DFT results

Crystal; Theory; Remark; Result
cubic calcium(110)/cubic Li2AgSb(110) interface; r2SCAN+rVV10; this method failed a lab check: work of separation; work of separation 1.35 J m⁻²
monoclinic SrBiO3(010)/cubic aluminum arsenide (100) interface; r2SCAN+rVV10; -; "work of separation 2.01 J m⁻²; shortest film–substrate distance 1.70 Å; interface dipole potential step ΔV -0.739 eV"
cubic magnesium silicide (110)/rhombohedral RbHoSe2(10-14) interface; r2SCAN+rVV10; -; "work of separation 0.802 J m⁻²; shortest film–substrate distance 2.71 Å; interface dipole potential step ΔV 1.50 eV"
Cmcm ZrSi(010) on Fm-3m ZrO2(111), fit 2; r2SCAN+rVV10; this method failed a lab check: work of separation; work of separation 0.782 J m⁻²
rhombohedral thallium(I) oxide (0001)/hexagonal molybdenum ditelluride (0001) interface; r2SCAN+rVV10; -; "work of separation 0.381 J m⁻²; shortest film–substrate distance 4.00 Å; interface dipole potential step ΔV -0.158 eV"
hexagonal magnesium(0001)/monoclinic Ba2ZnO3(010) interface; r2SCAN+rVV10; this method failed a lab check: work of separation; work of separation 0.284 J m⁻²
P-3m1 SnS2(0001) on P63/mmc InSe(0001); r2SCAN+rVV10; -; "work of separation 0.218 J m⁻²; shortest film–substrate distance 3.54 Å; interface dipole potential step ΔV -0.0346 eV"
trigonal Ge2As2Te5(0001)/trigonal lanthanum oxysulfide (0001) interface; r2SCAN+rVV10; -; "work of separation 0.410 J m⁻²; shortest film–substrate distance 3.55 Å; interface dipole potential step ΔV 0.103 eV"
hexagonal cadmium sulfide (11-20)/tetragonal zinc cyanamide (110) interface; r2SCAN+rVV10; -; "work of separation 0.548 J m⁻²; shortest film–substrate distance 2.32 Å; interface dipole potential step ΔV -0.0528 eV"
rhombohedral trinickel diselenide (01-12)/monoclinic SrBiO3(010) interface; r2SCAN+rVV10; this method failed a lab check: work of separation; work of separation 1.04 J m⁻²
Im-3m Nb(110) on Pnma PdGe(111); r2SCAN+rVV10; -; "work of separation 3.89 J m⁻²; shortest film–substrate distance 2.60 Å; Φ(Nb) − Φ(PdGe) -0.0627 eV"
Fm-3m RbCl(110) on Fd-3m Si(110), fit 2; r2SCAN+rVV10; -; "work of separation 0.382 J m⁻²; shortest film–substrate distance 2.26 Å; interface dipole potential step ΔV -2.49 eV"